Computed values

When Tl4Nb2S11 (P-1) is calculated with revPBE (remark: it relaxed far from the starting structure), the lattice parameter a is 8.859 Å, the lattice constant b is 9.892 Å, the lattice constant c is 13.838 Å, the lattice angle α is 74.05 degrees, the crystallographic angle β is 87.89 degrees and the lattice angle γ is 83.84 degrees.